Calculated properties

RPBE predicts that NaLiSb2F12 in R-3m (-0.8% biaxial strain in the (10-10) plane) (remark: doubtful) has a hole mass (harmonic mean over directions) of 4.927 m_e.
r2SCAN meta-GGA gives orthorhombic HfZr₂TiO₈ in Cmm2 ((001) biaxial strain, ε = -4.5%) a hole mass (harmonic mean over directions) of 2.001 m_e, an energy relative to the unstrained cell of 62.43 meV/atom and a mean in-plane stress, positive in tension of -18.71 GPa.
GGA-PBEsol gives a sheet of palladium ditelluride (remark: doubtful) a hole mass (harmonic mean over directions) of 1.128 m_e.
r2SCAN meta-GGA predicts that a sheet of Bi2InSbS6 has a hole mass (harmonic mean over directions) of 1.032 m_e.
GGA-PBEsol predicts that wurtzite magnesium sulfide has a hole mass (harmonic mean over directions) of 0.678 m_e.
GGA-PBE predicts that Mn2PI in R-3m has a hole mass (harmonic mean over directions) of 0.488 m_e and a largest spin moment on one atom of 3.735 μB.
GGA-PBE gives Sc3In2N5 in R-3m (at 8 GPa) a hole mass (harmonic mean over directions) of 0.402 m_e.
GLLB-SC gives orthorhombic rubidium trisulfide in Cmc2₁ ((100) biaxial strain, ε = +0.5%) (remark: doubtful) a hole mass (harmonic mean over directions) of 4.641 m_e.
vdW-DF-cx gives orthorhombic SrAl₂Se₄ in Cccm (remark: doubtful) a hole mass (harmonic mean over directions) of 0.684 m_e.
GGA-PBE predicts that Sr3Hf2SnO9 in P4/mmm (at 7.5 GPa) has a hole mass (harmonic mean over directions) of 1.296 m_e.
r2SCAN meta-GGA predicts that melilite-type La₂Si₃N₄O₃ has a hole mass (harmonic mean over directions) of 1.382 m_e, a shear modulus (Hill average) of 89.26 GPa, a Young's modulus (Hill average) of 226.5 GPa, an elastic constant C11 of 297.5 GPa and an elastic constant C12 of 121.4 GPa.
r2SCAN+rVV10 predicts that Mg2Pd3O8 in P63mc (+2.25% shear strain between [1-100] and [0001]) (remark: doubtful: the k-points may have missed a band edge, or a crossing of bands) has a hole mass (harmonic mean over directions) of 4.219 m_e.
r2SCAN meta-GGA gives cubic cesium sodium yttrium chloride in Fm3̄m (remark: doubtful) a hole mass (harmonic mean over directions) of 1.808 m_e.
LAK gives rhombohedral ordered Ti₀.₅Zr₀.₅O₂ in R3̄m a hole mass (harmonic mean over directions) of 0.656 m_e.
r2SCAN meta-GGA predicts that monoclinic SnGe₂SiO₈ in C2/m (+1% biaxial strain in (001), no Poisson relaxation) has a hole mass (harmonic mean over directions) of 1.414 m_e, an energy relative to the unstrained cell of 3.192 meV/atom and a mean in-plane stress, positive in tension of 5.945 GPa.
GLLB-SC predicts that 2H-molybdenum ditelluride (+1.5% biaxial strain in (0001), no Poisson relaxation) has a hole mass (harmonic mean over directions) of 1.363 m_e.
GGA-PBE predicts that hexagonal ordered Na₀.₅Li₀.₅S in P6₃/mmc (uniaxial strain ∥ [11̄00]: +1.6%) has a hole mass (harmonic mean over directions) of 0.725 m_e.
GGA-PBEsol predicts that MgAs2TiS6 in R3 (remark: doubtful) has a hole mass (harmonic mean over directions) of 0.839 m_e.
AM05 predicts that rhombohedral LaLu₂SbO₆ in R32 has a hole mass (harmonic mean over directions) of 2.164 m_e.
TPSS predicts that thortveitite-type In2Ge2O7 in C2/m (-1% uniaxial strain along [010]) (remark: doubtful) has a hole mass (harmonic mean over directions) of 1.225 m_e.
rev-vdW-DF2 gives trigonal ZrSSe in P3m1 a hole mass (harmonic mean over directions) of 0.297 m_e, a shear modulus (Hill average) of 24.65 GPa, a Young's modulus (Hill average) of 59.97 GPa, an elastic constant C11 of 120.9 GPa and an elastic constant C12 of 24.91 GPa.
PW91 predicts that rhombohedral InGa₂AlO₆ in R3 ((0001) biaxial strain, ε = +1%) (remark: doubtful) has a hole mass (harmonic mean over directions) of 1.862 m_e.
vdW-DF-cx gives InScO3 in P3m1 (-1.2% biaxial strain in the (11-20) plane) (remark: doubtful) a hole mass (harmonic mean over directions) of 1.253 m_e.
GGA-PBEsol gives tetragonal MgCd₂ZnTe₄ in I4̄ a hole mass (harmonic mean over directions) of 0.209 m_e.
WC predicts that NaKNb2O6 in R3 (remark: doubtful) has a hole mass (harmonic mean over directions) of 1.548 m_e.
r2SCAN meta-GGA predicts that rhombohedral potassium niobate ((0001) biaxial strain, ε = +1.6%) has a hole mass (harmonic mean over directions) of 1.678 m_e, an energy relative to the unstrained cell of 5.336 meV/atom and a mean in-plane stress, positive in tension of 4.277 GPa.
PBE+D3 predicts that monoclinic CuC₅N₃H₄S in P2₁ (at a pressure of 4 GPa) (remark: doubtful) has a hole mass (harmonic mean over directions) of 1.523 m_e.
GGA-PBE predicts that orthorhombic ordered Hf₀.₇₅Zr₀.₂₅O₂ in Pmm2 ((100) biaxial strain, ε = -0.8%) (remark: doubtful) has a hole mass (harmonic mean over directions) of 1.727 m_e.
DFT-LDA predicts that trigonal NaAgCl₂ in P3̄m1 ((0001) biaxial strain, ε = -2.25%) (remark: doubtful) has a hole mass (harmonic mean over directions) of 1.229 m_e.
GGA-PBE predicts that monoclinic ordered Sn₀.₅Si₀.₅O₂ in P2₁ (at a pressure of 6 GPa) has a hole mass (harmonic mean over directions) of 2.034 m_e.
GLLB-SC predicts that rhombohedral antimony triiodide in R3̄ has a hole mass (harmonic mean over directions) of 3.327 m_e.
PBE+D3 gives orthorhombic Mg₄CaO₅ in Immm a hole mass (harmonic mean over directions) of 0.833 m_e.